Compound & Theory & Remark & ΔE$_{seg}$ (reference: most stable solute site in bulk Cu, negative = segregation favored) [eV] \\
\hline
Zn diffusion along the Σ11 (113)[1-10] symmetric tilt grain boundary in fcc Cu & RPBE & the same calculation in r2SCAN missed its lab check & -0.07 \\